DFT results

At the GGA-PBEsol level, the La_Sr defect (14-fold site) in hexagonal Sr5Al6 intermetallic in P-6m2 (1 in 20) shows an energy of substitution of -0.56 eV.
According to GGA-PBEsol, the Al_In defect (4-fold site) in triclinic SrPt2In2 intermetallic in P-1 (1 in 12) has an energy of substitution of -0.48 eV.
At the HSE06 hybrid DFT level, the B_Be defect in β-BeH2O2 (1 in 8) (remark: doubtful: it includes the strain energy of another functional's geometry) shows an energy of substitution of 4.66 eV.
According to DFT-LDA, the Zr_Ti defect in cubic TiCu2Al intermetallic in Fm-3m (1 in 8) has an energy of substitution of -0.08 eV.
According to MACE-MPA-0+D3(BJ) (machine-learned potential), the Ba_K defect (site 1 of 2) in trigonal Cs3RbK2Sb2 (cesium rubidium potassium antimonide) in P3m1 (1 in 8) has an energy of substitution of -0.65 eV.
At the optB88-vdW level, the Sc_W defect (next to 6 Se) in trigonal TaWSSe3 in P3m1 (1 in 6) (remark: doubtful: it includes the strain energy of another functional's geometry) shows an energy of substitution of -1.15 eV.
At the r²SCAN+SOC level, Ta substituting for Sc in Sc2RhGa8 in Cmmm (1 in 6) (remark: doubtful: it includes the strain energy of another functional's geometry) shows an energy of substitution of 2.01 eV.
At the PET-OMat-S (machine-learned potential) level, the Sb_Si defect in rhombohedral YSiO in R-3m (1 in 14) shows an energy of substitution of 0.84 eV.
According to GGA-PBEsol, Ge substituting for Ag in Ag in Fm-3m (1 in 27) (remark: doubtful) has an energy of substitution of 0.16 eV.
According to PET-OMat-S (machine-learned potential), V substituting for Cr in TiCr2 in Fd-3m (1 in 16) has an energy of substitution of 0.14 eV.
According to DFT-LDA, Cu substituting for Hg (site 1 of 2) in AgHg2InS4 in Cm (1 in 8) (remark: doubtful: it includes the strain energy of another functional's geometry) has an energy of substitution of 0.00 eV.
According to r²SCAN+D3(BJ), the Se_Sb defect in trigonal CsSnSb (cesium tin antimonide) in P3m1 (1 in 9) (remark: doubtful: it includes the strain energy of another functional's geometry) has an energy of substitution of -0.17 eV.
According to HSE06 hybrid DFT, Cd substituting for Zn (site 2 of 2) in BeHgZn2Te4 in I-4 (1 in 10) has an energy of substitution of 0.05 eV.
According to SevenNet-l3i5 (machine-learned potential), the N_S defect (5-fold site) in monoclinic SnGe3S2Te2 in Pm (1 in 8) has an energy of substitution of 1.64 eV.
According to AM05, the Re_Cd defect in ilmenite cadmium metastannate in R-3 (1 in 8) (remark: doubtful: it includes the strain energy of another functional's geometry) has an energy of substitution of 3.41 eV.
At the PET-MAD-S 1.6 (machine-learned potential) level, the Pb_Sn defect (next to 6 Nb and 6 Sn) in hexagonal TiNbCSn in P-6m2 (1 in 8) shows an energy of substitution of 0.62 eV.